compound & space group & system & functional & remark & ΔE relative to the I4/mmm configuration [meV atom⁻¹] \\
\hline
Ta₂NbW₅ intermetallic & Cmmm & - & WC & doubtful: it includes the strain energy of another functional's geometry & 6.507 \\
Ta6WMo & Cmmm & - & EAM (force field) & - & -0.579 \\
Au₂Cu intermetallic & Fmmm & chemically ordered, I4mm & LAK & doubtful: it includes the strain energy of another functional's geometry & -0.243 \\
cadmium tin sulfide (CdSn₂S₃) & Cmcm & - & HSE06 & doubtful: it includes the strain energy of another functional's geometry & 7.283 \\
Y4Sb3Bi & Pmmm & - & rMS-RPBEl & doubtful: it includes the strain energy of another functional's geometry & -0.498 \\
Sc4SbTe3 & Pmmm & - & HSE06 & doubtful: it includes the strain energy of another functional's geometry & 2.895 \\
indium aluminum arsenide (InAl₃As₄) & Cmmm & - & r²SCAN & doubtful: it includes the strain energy of another functional's geometry & -13.70 \\
Ti6MoCu & Pmmm & - & EAM (force field) & doubtful: it relaxed to a cell whose proportions differ from the given one's by over 8% & -12.98 \\
VAl₂Fe intermetallic & Cmme & - & r²SCAN & doubtful: it includes the strain energy of another functional's geometry & 142.6 \\
gold tin bismuth antimonide (Au₄Sn₂BiSb) & F222 & - & PET-MAD-S 1.6 (machine-learned potential) & doubtful: it relaxed to a cell whose proportions differ from the given one's by over 8% & -0.901 \\
lead cadmium tin telluride (Pb₂CdSnTe₄) & Cccm & - & HSEsol & doubtful: it includes the strain energy of another functional's geometry & -12.26 \\
Sc₄CSeS₂ & F222 & - & HSE06 & doubtful: it includes the strain energy of another functional's geometry & 17.78 \\
Sc₄GeSe₃ & P2/c & - & LDA & doubtful: it includes the strain energy of another functional's geometry & 3.394 \\
VCo₄Ga₃ intermetallic & Cmcm & - & r2SCAN+rVV10 & doubtful: it includes the strain energy of another functional's geometry & 23.83 \\
Ba₄SbTe₂I & F222 & - & HSE06 & - & 19.59 \\
manganese cobalt germanide (Mn₃Co₄Ge) & P4/mmm & - & PET-OMat-S (machine-learned potential) & - & 23.62 \\